First-principles data

[CCSD(T)//ωB97X-D3(BJ)] gas-phase dissociative electron attachment e⁻ + As(NHMe)3 → As(NHMe)2 + NHMe⁻ (remark: not checked against measurements): thermochemical threshold energy at 0 K = 2.40 eV
[CCSD(T)//ωB97X-D3(BJ)] gas-phase dissociative electron attachment e⁻ + CrCp(OH) → Cr(OH) + Cp⁻ (remark: not checked against measurements): thermochemical threshold energy at 0 K = 1.76 eV